[PET-OMAD-S (machine-learned potential)] Nb3Si2 (P4/mbm, tetragonal), (100) surface, 6.7 Å film: E_surf = 2.6 J/m^2
[PET-OMat-S (machine-learned potential)] Cu2NiFe (P4mm, tetragonal), (110) surface, 5.3 Å film: E_surf = 2.0 J/m^2
[EAM (force field)] Co4Fe (I4/m, tetragonal), (110) surface, 4.4 Å film: E_surf = 2.3 J/m^2
[GGA-PBEsol] zinc-blende BP (F-43m), (110) surface, 19.2 Å film: E_surf = 2.2 J/m^2
[BEEF-vdW] Hf2NbGa (P4/mmm), (110) surface, 9.7 Å film (remark: doubtful: it includes the strain energy of another functional's geometry): E_surf = 1.9 J/m^2
[r²SCAN] Ag2LaCa2Ge2 (R-3m, rhombohedral), (11-20) surface, 11.4 Å film: E_surf = 1.0 J/m^2
[r²SCAN+rVV10] NaAlI4 (sodium tetraiodoaluminate) (I-4, tetragonal), (100) surface, 14.3 Å film (remark: doubtful: it includes the strain energy of another functional's geometry): E_surf = 0.1 J/m^2
[PET-MAD-S 1.6 (machine-learned potential)] In3AsSb2 (C2/m, monoclinic), (100) surface, 9.1 Å film: E_surf = 0.3 J/m^2
[r²SCAN] GaCuZr (Pnma, orthorhombic), (010) surface, 4.1 Å film: E_surf = 1.8 J/m^2
[BEEF-vdW] Ti2TaRh3 (P4/mmm), (110) surface, 6.2 Å film (remark: doubtful: it includes the strain energy of another functional's geometry): E_surf = 2.1 J/m^2
[HISS] Al3Rh2Fe (P4/mmm, tetragonal), (110) surface, 6.2 Å film (remark: doubtful: it includes the strain energy of another functional's geometry): E_surf = 1.6 J/m^2
[HSEsol] M-type gadolinium tantalate (C2/c, monoclinic), (110) surface, 9.6 Å film (remark: doubtful: it includes the strain energy of another functional's geometry): E_surf = 1.2 J/m^2
[r²SCAN] NiTiSi2 (P4/nmm, tetragonal), (101) surface, 9.8 Å film: E_surf = 2.1 J/m^2
[PET-OMat-S (machine-learned potential)] PtCoZr4 (P4/mcc, tetragonal), (101) surface, 6.2 Å film: E_surf = 1.6 J/m^2
[HSEsol] V2IrTe6 (C2/m), (100) surface, 9.6 Å film (remark: doubtful: it includes the strain energy of another functional's geometry): E_surf = 0.5 J/m^2
[r²SCAN] ZnNi4 (I4/m, tetragonal), (110) surface, 11.7 Å film (remark: doubtful): E_surf = 2.6 J/m^2
[HSE] InCsBr3 (P-1, triclinic), (010) surface, 22.5 Å film: E_surf = 0.1 J/m^2
[HSE] AgPdSr2 (P2_1/m, monoclinic), (010) surface, 6.9 Å film (remark: doubtful: it includes the strain energy of another functional's geometry): E_surf = 0.6 J/m^2
[vdW-DF3-opt1] CuZr4Sc (P4/mmm, tetragonal), (110) surface, 8.9 Å film (remark: doubtful: it includes the strain energy of another functional's geometry): E_surf = 1.7 J/m^2
[PET-OMat-S (machine-learned potential)] AgMg2BaSi (I4mm, tetragonal), (100) surface, 9.1 Å film: E_surf = 0.7 J/m^2
[HSE] B3P2As (P3m1, trigonal), (11-20) surface, 6.5 Å film (remark: doubtful: it includes the strain energy of another functional's geometry): E_surf = 1.9 J/m^2
[r²SCAN] BaCaNi (P21/m), (010) surface, 6.2 Å film: E_surf = 0.5 J/m^2
[HSE] half-Heusler PdMgSb, (110) surface, 6.6 Å film (remark: doubtful: it includes the strain energy of another functional's geometry): E_surf = 1.0 J/m^2
[LDA] SrPdP (I41md), (100) surface, 6.3 Å film (remark: doubtful: it includes the strain energy of another functional's geometry): E_surf = 1.4 J/m^2
[PET-OMAD-S (machine-learned potential)] Y3C (R-3m, rhombohedral), (11-20) surface, 8.9 Å film: E_surf = 1.1 J/m^2
[r²SCAN+SOC] GaAl4PSb4 (Imm2), (100) surface, 6.4 Å film (remark: doubtful: it includes the strain energy of another functional's geometry): E_surf = 0.7 J/m^2
[SevenNet-0 (machine-learned potential)] Ti4Ru5Al (P4/mmm), (101) surface, 8.9 Å film: E_surf = 2.4 J/m^2
[MS-PBEl] AlPd2Ba (Pmmn, orthorhombic), (100) surface, 4.3 Å film (remark: doubtful: it includes the strain energy of another functional's geometry): E_surf = 0.9 J/m^2
[optB86b-vdW] AlFe2W (P4/mmm, tetragonal), (110) surface, 8.1 Å film (remark: doubtful: it includes the strain energy of another functional's geometry): E_surf = 2.7 J/m^2
[GGA-PBEsol] Cd3MgSTe3 (P3m1, trigonal), (11-20) surface, 11.1 Å film: E_surf = 0.2 J/m^2
[rev-vdW-DF2] Nb4VIr5 (P4/mmm), (110) surface, 8.0 Å film (remark: doubtful: it includes the strain energy of another functional's geometry): E_surf = 3.2 J/m^2
[SG4] Pt2Si3 (P6_3/mmc, hexagonal), (10-10) surface, 10.1 Å film (remark: doubtful: it includes the strain energy of another functional's geometry): E_surf = 2.1 J/m^2